First-principles data

- α-cristobalite SiO2(101) surface with 4.9 single silanol groups per nm², C atom (in C3H8AlO2; bonded to H, O and 2 C) of the adsorbed product of the step O-AlMe(OiPr)* + H2O → O-Al(OH)(OiPr)* + CH4 (earlier: AlMe2(OiPr) monomer binds at O-H and loses Me as CH4), coverage 0.61 per nm²: HSE06 ΔSCF on r²SCAN+rVV10 geometries (remark: its lab check passed, but had no case like this; the product may have lower forms) C 1s core ionization energy (relative to the vacuum level of the surface with no adsorbate, calibrated using one experimental peak) 291.77 eV